Computed values

HSE06 hybrid DFT predicts that Si on C's site next to interstitial C in 4H-SiC in P63mc (in its lowest form at each charge) (remark: not checked against measurements) has a lowest principal value of the elastic dipole (positive if it expands the crystal) (charge 0) of 14.4 eV, a middle principal value of the elastic dipole (positive if it expands the crystal) (charge 0) of 31.3 eV and a highest principal value of the elastic dipole (positive if it expands the crystal) (charge 0) of 55.7 eV. r2SCAN meta-GGA gives an added hydrogen atom in amorphous Ru70Ta30 (one cell, migration-limiting saddle on the easiest endless route, neighbours Ru 1.68 Å, Ta 1.93 Å, Ta 1.94 Å, zero-point energy not included) (remark: this method missed its lab check on diffusion barriers; for H in metallic glasses such barriers are mostly above the measured ones; a learned potential made the glass) an activation energy of permeation (per atom, from H2 gas) of 0.41 eV and an activation energy of diffusion of 0.52 eV.